1. InGaZnO4 (amorphous, low density, 5.53 g/cm³), In atom (bonded to 5 O; 3.78 Å from the defect) at an O vacancy (charge +2; the missing O was bonded to 2 Ga and 1 Zn; nearest metals Ga at 1.8 Å, Zn at 2.0 Å, Ga at 2.1 Å, Ga at 3.3 Å and Ga at 3.7 Å): r2SCAN meta-GGA (remark: not checked against measurements; a learned potential made the glass; without the cell's charged background, about 0.2 eV higher per unit of positive charge; with the core hole its sign may differ) initial-state In 1s binding energy relative to the average for indium in the defect-free film -0.08 eV, In 1s binding energy shift in the initial-state approximation, relative to the same atom without the defect 0.19 eV